Simulation summary

compound; system; method; remark; Zn 2p XPS binding energy shift vs. the mean over Zn atoms in the defect-free film [eV]
amorphous In-Zn oxide (In:Zn = 2:1); "Zn atom (neighbours O at 2.05, 2.11, 2.13, 2.13 and 2.15 Å; nearest metal In at 2.92 Å; 2.95 Å from the defect) at interstitial H (charge +1; as a hydroxyl; nearest metals Zn at 2.7 Å, In at 2.7 Å, In at 2.9 Å, Zn at 3.0 Å and In at 3.2 Å)"; HSE06 ΔSCF on r2SCAN geometries; "not checked against measurements; a learned potential made the glass; without the cell's charged background, about 0.2 eV higher per unit of positive charge"; 0.17